DFT results

triclinic C<sub>16</sub>H<sub>22</sub>N<sub>2</sub>O<sub>4</sub>S [P1, triclinic]; HLE17; electron band mass: 2.80 m_0